DFT results

Mg substituting for Al at the coincidence interface of Al-terminated θ-CuAl2(001) with two sheets of graphene, one solute atom per 1.08 nm², matched at 3:20 surface cells, rotated by 15°, graphene strained by 3.5% and -0.4% by r2SCAN+rVV10 (remark: the same calculation in r2SCAN missed its lab check; an idealized interface, with no sites tried inside the graphene) -> Rice-Wang change in the work of separation per solute atom (negative if embrittling) (solute on the graphene fracture surface) 2.76 eV, change in the work of separation per area (solute on the graphene fracture surface) 0.41 J/m²
indium at the coincidence-lattice interface of molybdenum (110) with the (0001) face of β-phase Si3N4, 1.05 nm² of interface per solute atom, surface cell ratio 15:2, relative rotation 19.5°, residual Si3N4 strain 3.6% / 1.5% by RPBE (remark: the same calculation in r2SCAN missed its lab check; an idealized interface, with no sites tried inside the Si3N4; the fracture surfaces are metastable; the parted face has a broken bond, near which the guest sits; includes a transfer of charge that parted faces wouldn't have) -> Rice-Wang change in the work of separation per solute atom (negative if embrittling) (solute on the Si3N4 fracture surface) -1.38 eV
interfacial P in the Ir(111)/N-TaN(0001) coincidence interface (N-terminated TaN, WC structure type), 1.02 nm² of interface per solute atom, surface cell ratio 16:13, relative rotation 13.9°, residual TaN strain 2.7% / 2.7% by RPBE (remark: the same calculation in r2SCAN missed its lab check; an idealized interface, with no sites tried inside the TaN; the fracture surfaces are metastable) -> Rice-Wang change in the work of separation per solute atom (negative if embrittling) (solute on the Ir fracture surface) -0.89 eV
yttrium solute at the Σ3[1-10](111) symmetrical tilt grain boundary in body-centered cubic molybdenum, area per solute atom of 0.69 nm² by r2SCAN (remark: only its sign was checked against measurements) -> Rice-Wang change in the work of separation per solute atom (negative if embrittling) (solute left where the cleavage finds it) -0.24 eV, change in the work of separation per area (solute left where the cleavage finds it) -0.06 J/m²